Within LDA, Si₄CGe₃ [Amm2] (uniaxial strain ε = +1% along [010]) is found to have a near-Fermi-level density of states (DOS, window half-width ≈ 0.2 eV) of 0.111 states/eV per atom.
Sr [Im3̄m] (biaxial ε_∥ = -0.8%, (001) plane) was studied in r²SCAN, where its near-Fermi-level density of states (DOS, window half-width ≈ 0.2 eV) equals 1.192 states/eV per atom.